[r²SCAN] Tb2Cu3Cr3Te6 (space group P-3m1, trigonal): ΔHf = -0.34 eV/atom
[r2SCAN+rVV10] LaMgGaTe4 (space group Ama2, orthorhombic): density = 5.52 g/cc, energy relative to competing phases = 35 meV atom⁻¹, E_coh per atom = 3.81 eV/atom
[r²SCAN] Mn6AlSi (space group P4/mmm, tetragonal): volume per atom = 12.7 Å^3/atom
[r2SCAN+rVV10] Ca5CAs2 (space group Pmc2_1, orthorhombic): magnetic moment per atom = 0.00 Bohr magnetons per atom
[r²SCAN] K2Cd4MnO4(ClO4)(OH)8 (space group P1, triclinic): compression modulus = 31 GPa
[r²SCAN] CsK2LiGe4(101) surface (space group Pnma, orthorhombic) (remark: may be polar): surface formation energy = 0.33 J/m^2
[r2SCAN+rVV10] KInSe2 (space group I4/mcm): compression modulus = 27 GPa
[r2SCAN+U] BaSrTiF6 (space group Pbcn, orthorhombic): ΔHf = -3.87 eV/atom
[r²SCAN] Th2ZrNbSb2 (space group P-4m2): ΔHf = -0.68 eV/atom
[r2SCAN+DMFT at 600 K with a fixed double counting, paramagnetic] TiVOsAl (space group F-43m, cubic), double counting: fixed, kelvin: 600: Eg (DMFT, paramagnetic) = 0.0 eV, DMFT long-time local moment along one axis in the paramagnetic state, maximum over sites = 1.95 μ_B, largest instantaneous local magnetic moment along one axis from DMFT = 2.54 μ_B
[r²SCAN] VPd6Ga (space group P4/mmm, tetragonal): volume per atom = 14.6 Å^3/atom
[r²SCAN] RbMnGa3 (space group Pm-3m, cubic): computed energy band gap = 0.00 eV